DFT results

Task: estimate the r2SCAN+rVV10 result for the (1-10) surface of Cd(H2PO3)2·H2O (P-1) (ending in H (out of HO) over H, O (out of HO) and O, from the bulk band edges).
Answer: electron affinity 1.91 eV

Q: What does r2SCAN meta-GGA give for the (0 0 1) facet of beta-Gd2Mo3O12 (P-421m, #113) (O termination above Mo)?
A: The calculated gap at face is 3.63 eV.

Task: estimate the r2SCAN with HSE06 band edges result for F on O's site in Ba4B2ON4 (Cmce) (in the growth that favours it most) (remark: further charges may be stable).
Answer: formation energy with Fermi level in mid gap -0.45 eV

Q: What does HSE06 hybrid DFT give for the (0 0 1) facet of monoclinic CrO6Y2 (C2/c, #15) (YO termination above O, from the bulk band edges)?
A: The ionization potential is 6.88 eV.